compound; symmetry; theory; RPA exfoliation energy [meV/Å²]
HfTeSe4; P2/m; the RPA on parting layers (on PBEsol's orbitals, with r²SCAN+D4's spacing and relaxation); 17.6
PbBiS2F; P4/nmm; the RPA on parting layers (on PBEsol's orbitals, with r²SCAN+rVV10's spacing and relaxation); 35.5
SiNF; Pmn2_1; the RPA on parting layers (on PBEsol's orbitals, with r²SCAN+rVV10's spacing and relaxation); 13.7
Pb2SeBr2; P-3m1; the RPA on parting layers (on PBEsol's orbitals, with r²SCAN+rVV10's spacing and relaxation); 9.7
Mg2Al2Se4S; P3m1; the RPA on parting layers (on PBEsol's orbitals, with r²SCAN+rVV10's spacing and relaxation); 10.1
AlSiSe; R-3m; the RPA on parting layers (on PBEsol's orbitals, with r²SCAN+rVV10's spacing and relaxation); 12.7
beta-PbO; -; the RPA on parting layers (on PBEsol's orbitals, with rev-vdW-DF2's spacing and relaxation); 19.4
tetradymite (Bi2Te2S); -; the RPA on parting layers (on PBEsol's orbitals, with r²SCAN+rVV10's spacing and relaxation); 18.3
Bi2TeS2; R3m; the RPA on parting layers (on PBEsol's orbitals, with r²SCAN+D4's spacing and relaxation); 19.7
ilmenite-type TlSbO3; -; the RPA on parting layers (on PBEsol's orbitals, with r²SCAN+rVV10's spacing and relaxation); 10.2
SrSb2O4; C2/m; the RPA on parting layers (on PBEsol's orbitals, with r²SCAN+rVV10's spacing and relaxation); 11.7
tetradymite-type Bi2Te2Se; R-3m; the RPA on parting layers (on PBEsol's orbitals, with r²SCAN+D4's spacing and relaxation); 17.9
BaSb2O4; C2/m; the RPA on parting layers (on PBEsol's orbitals, with r²SCAN+rVV10's spacing and relaxation); 10.5
ErBiCl6; Amm2; the RPA on parting layers (on PBEsol's orbitals, with r²SCAN+rVV10's spacing and relaxation); 12.6